{"compound": "aluminium nitride", "space_group": "P6₃mc", "system": "cleavage through a sheet of Zn on Al sites in the (10-10) plane, wurtzite phase, Zn areal density 1.62 nm⁻², i.e. 1 per 4 in-plane primitive cells, no net charge, cleavage between atomic layers separated by 1.79 Å, mixed Al/N termination on each side", "method": "r2SCAN", "largest atomic magnetic moment (at a rigid opening of 0.25 Å) [μB]": 0.39, "largest atomic magnetic moment (at a rigid opening of 0.45 Å) [μB]": 0.40, "largest atomic magnetic moment (at a rigid opening of 0.65 Å) [μB]": 0.42, "largest atomic magnetic moment (at a rigid opening of 0.9 Å) [μB]": 0.43, "largest atomic magnetic moment (at a rigid opening of 1.4 Å) [μB]": 0.49, "largest atomic magnetic moment (at a rigid opening of 2.2 Å) [μB]": 0.53}
{"compound": "third transition state in the aqueous cleavage of the Ge-N bond of GeF3-NHGe(OH)3 (a cluster model of the oxidised surface of a nitride of Ge) by HF with H3O⁺", "system": "3 further explicit waters, etchant at 1 mol/L, its parts already together, associative path; at this point: Ge-F forms and 2 H transfers", "method": "B3LYP-D4/C-PCM", "Ge-N distance (bond to the leaving group) [Å]": 1.965, "magnitude of the imaginary frequency [cm-1]": 62, "Ge-F distance (forming bond) [Å]": 2.987, "angle between the forming bond and the bond to the leaving group [degrees]": 65}
{"compound": "amorphous Si3N4 with 4.3 NH2 and 4.3 NH per nm²", "system": "band of the rock of NH2 bonded to Si (the higher in wavenumber of 2 such; one mode per cell) at the reacting site before the step N-H* + SiMe3(NMe2) → N-SiMe3* + HNMe2, 1.2 nm² cell", "method": "PBEsol", "remark": "such values missed their lab check in r2SCAN+rVV10; one small patch, and a learned potential made the glass", "harmonic wavenumber [cm-1]": 932}
{"compound": "amorphous oxide of Ga and Zn in the atomic ratio 1:1", "system": "Ga atom (bonded to 4 O; 3.86 Å from the defect) at interstitial H (charge -1; as H on metal; nearest metals Zn at 1.7 Å, Ga at 1.8 Å, Zn at 3.1 Å, Zn at 3.2 Å and Ga at 3.2 Å)", "method": "r2SCAN", "remark": "such values missed their lab check; a learned potential made the glass; usually not the lowest form at this charge", "quadrupole coupling C_Q of ⁷¹Ga [MHz]": -24.2, "field-gradient asymmetry η": 0.31}
{"compound": "diamond-cubic Ge", "space_group": "Fd-3m", "system": "Cr on Ge's site, at the measured lattice, charge -1, spin 3/2, about C3v symmetry, nucleus: Ge with 4 Ge at 2.43 to 2.46 Å, 3.96 Å from the atom with the most spin, mean of 3 alike", "method": "r2SCAN on HSE06 geometries", "remark": "may be spin-contaminated; sensitive to the k-mesh", "net spin on the atom (in its Voronoi cell) [electrons]": -0.001}
{"compound": "LaAlO₃ glass", "system": "reaction La-O + HCl → La-Cl + H-O of one molecule with one La-O bond, reaction at one typical 2.43 Å bond, where the attacked La has 8 O ligands and the departing O binds 4 La at 103°, 105° and 110° to that bond", "method": "PBE0-D3(BJ) on r2SCAN+rVV10 geometries", "remark": "a learned potential made the glass; the molecule falls apart with no barrier; the attacked bond doesn't fully break", "calculated gap of the cell at Γ (in the product) [eV]": 5.98}
{"compound": "amorphous Ga-Zn oxide (Ga:Zn = 2:1)", "system": "Zn atom (bonded to 5 O; to 6 O without the defect; 3.55 Å from the defect) at interstitial H (charge +1; as a hydroxyl; nearest metals Ga at 2.4 Å, Ga at 2.5 Å, Zn at 2.5 Å, Ga at 2.6 Å and Ga at 3.4 Å)", "method": "r2SCAN", "remark": "not checked against measurements; a learned potential made the glass; includes a lasting rearrangement of the glass; without the cell's charged background, about 0.2 eV higher per unit of positive charge; with the core hole its sign may differ", "initial-state Zn 1s binding-energy shift (relative to its element's mean in the defect-free film) [eV]": -0.50, "initial-state Zn 1s binding-energy shift (relative to the same atom without the defect) [eV]": -0.10}
{"compound": "ordered Mg₀.₇₅Cd₀.₂₅Te", "space_group": "P4̄3m", "system": "O_Te, ordered alloy, elemental reference states for all atomic chemical potentials", "method": "HSE06", "remark": "not checked against measurements", "formation energy with Fermi level in mid gap [eV]": -1.53, "most stable charge with Fermi level in mid gap [e]": 0.00, "formation energy with Fermi level at valence band top (charge 0) [eV]": -1.53, "formation energy with Fermi level at valence band top (charge -1) [eV]": 1.08, "formation energy with Fermi level at valence band top (charge -2) [eV]": 3.71}